Simulation summary

| crystal | symmetry | functional | remark | PtAl–CoAl mixing energy (P213 endmembers as reference) [meV per atom] |
|---|---|---|---|---|
| CoPtAl2 | P21 | rVV10 | doubtful: it includes the strain energy of another functional's geometry | 21.25 |